Computed values

| Compound | Space group | System | Theory | Remark | Substitution energy [eV] |
|---|---|---|---|---|---|
| Ti2Rh2CoCuAl2 | P-4m2 | Ir substituting for Co, 1 in 4 | GGA-PBEsol | - | -0.8 |
| BiO2 | #2 | Sc substituting for Bi (ScBi) (6-fold site), 1 of 12 replaced | rMS-RPBEl | doubtful: it includes the strain energy of another functional's geometry | -3.8 |
| Ba2VN3 | Cmcm | C substituting for N (6-fold site), 1 in 18 | PET-OMat-S (machine-learned potential) | - | 3.1 |
| SnIn3AuSb | #25 | Ga substituting for Sn (GaSn), 1 of 4 replaced | HSE | - | -0.2 |
| AlGa5P4Sb2 | #25 | Si substituting for Sb (SiSb), 1 of 8 replaced | r2SCAN+D3(BJ)-ATM | - | 0.7 |
| In6N2P3As | #156 | Ge substituting for P (GeP) (site 1 of 3), 1 of 9 replaced | LDA | doubtful: it includes the strain energy of another functional's geometry | 1.3 |
| La8Sb5Te | #82 | Pb substituting for Sb (PbSb) (site 2 of 2), 1 of 10 replaced | GGA-PBEsol | - | 1.3 |
| ScSi2 | #15 | W substituting for Sc (WSc), 1 of 16 replaced | GGA-PBEsol | - | 1.0 |
| Hf3N | #167 | Zr substituting for Hf (ZrHf), 1 of 24 replaced | GGA-PBEsol | - | 0.0 |
| Ag2KRbTe2 | #164 | Pb substituting for Ag (PbAg), 1 of 8 replaced | HSE | doubtful: it includes the strain energy of another functional's geometry | 1.4 |
| SnNiPtSc | #216 | Mn substituting for Sc (MnSc), 1 of 8 replaced | GGA-PBEsol | - | 2.2 |
| Sn3PtSr3 | #2 | Na substituting for Sr (NaSr) (15-fold site), 1 of 12 replaced | GGA-PBEsol | - | 1.4 |
| W3Ta2C5 | #8 | vanadium substituting for W (site 2 of 2), 1 of 9 replaced | PET-OMat-S (machine-learned potential) | - | 0.1 |
| Sc2ZnO4 | Fd-3m | Ga substituting for Zn, 1 in 4 | optPBE-vdW | - | 1.0 |
| Mo10Si5P | #97 | Sb substituting for Si (SbSi) (next to 8 Mo and 2 P), 1 of 15 replaced | GGA-PBEsol | - | 3.5 |
| AlGa3In2As6 | #25 | Se substituting for As (SeAs) (site 4 of 4), 1 of 12 replaced | PET-OMat-S+D3(BJ) (machine-learned potential) | - | -0.3 |
| Cs2NaFeBr6 | I4/mmm | Rb substituting for Cs, 1 in 6 | GGA-PBEsol | not the ground state | 0.3 |
| GaAl4NAs4 | Cm | Te substituting for As (site 1 of 4), 1 in 20 | r²SCAN | - | 1.0 |
| ordered Cs0.5Na0.5C | #57 | Si substituting for C (SiC) (5-fold site), 1 of 16 replaced | r2SCAN+D3(BJ) | - | 1.6 |
| NbTa2HfC4 | #25 | Ti substituting for Ta (TiTa) (site 2 of 2), 1 of 8 replaced | r²SCAN | - | -0.8 |
| stibnite Sb2S3 | Pnma | C substituting for S (2-fold site), 1 in 24 | LDA | doubtful: it includes the strain energy of another functional's geometry | 5.3 |
| RhRuMgSi | #216 | Ga substituting for Si (GaSi), 1 of 8 replaced | r²SCAN | - | 0.9 |
| Cu6Pd | #166 | Ag substituting for Cu (AgCu) (site 3 of 3), 1 of 24 replaced | HSE | - | 0.2 |
| Bi4Ba10O3 | #139 | In substituting for Bi (InBi) (9-fold site), 1 of 8 replaced | r2SCAN+SOC | doubtful: it includes the strain energy of another functional's geometry | 1.4 |
| AlB2-type TaB2 | - | Ag substituting for Ta (AgTa), 1 of 24 replaced | r²SCAN | doubtful | 4.2 |
| TiAlN | I-4m2 | Cr substituting for Ti, 1 in 10 | HSE | - | 0.8 |
| Ga9Cu2Y3 | #12 | Ge substituting for Ga (GeGa) (6-fold site), 1 of 18 replaced | PET-OMat-S (machine-learned potential) | - | 0.3 |
| Cu4Ni4Ca3 | #121 | Ag substituting for Cu (AgCu), 1 of 12 replaced | PET-OMat-S (machine-learned potential) | - | 0.0 |
| Ag2Au2Sr | #139 | Li substituting for Ag (LiAg), 1 of 10 replaced | HSE | - | -0.6 |
| Ga2Ca2O5 | #46 | Se substituting for O (SeO) (6-fold site), 1 of 20 replaced | LDA | doubtful: it includes the strain energy of another functional's geometry | 5.9 |
| zinc-blende MgTe | - | P substituting for Te (PTe), 1 of 16 replaced | GGA-PBEsol | - | 2.1 |
| Pd5Ir | #187 | Ag substituting for Pd (AgPd) (site 2 of 3), 1 of 45 replaced | HSE | doubtful: it includes the strain energy of another functional's geometry | -0.2 |